According to a mean-field microkinetic model on optB88-vdW//rev-vdW-DF2 (worse than guessing on published processes), thermal ALD of NiSi2 from bis(ethylcyclopentadienyl)nickel with subsequent SiH3N(CH3)2 doses, on the (111) face of NiSi2 terminated by Si (doses: 10 Pa for 2 s then 100 Pa for 10 s, with 5 s purges) (remark: this model missed its lab check; growth from the precursor alone may be false; the model has no sink for the precursor's carbon, so any that stays limits growth; no sign that the precursor is stable; saturation is unsure, as dense layers rebuild the surface; a dose's limit may be the assumed depth at some temperatures) has a maximum ALD window temperature in a 50–400 °C scan of 125 °C.